DFT results

* α-cristobalite SiO2(101) with 4.9 single Si-OH groups per nm², reaction O-SiMe3* + H → O-SiMe2(CH2)* + H2 (hydrogen abstraction by a radical; following O-H* + SiMe3(NMe2) → O-SiMe3* + HNMe2; the grafted Si is bonded to one O of the surface), 1.63 nm² cell: r2SCAN+rVV10 (remark: not checked against measurements) adsorption energy before reaction, E(adsorbed) − E(separated) -0.04 eV, energy of reaction between isolated reactants and isolated products -0.21 eV, energy change from separated reactants to products still adsorbed on the surface -0.23 eV, desorption energy of the gaseous product 0.02 eV
* otherwise H-saturated Si(001)(2×1), reaction Si3H8(g) → SiH(SiH3)2* + H* (dissociative adsorption) at the two atoms of one dimer (bare Si and bare Si), 2.36 nm² cell: HSE06-D3(BJ)//r2SCAN+rVV10 with a CCSD(T) cluster correction (remark: not checked against measurements) adsorption energy before reaction, E(adsorbed) − E(separated) -0.64 eV, energy of the product relative to the separated reactants -2.78 eV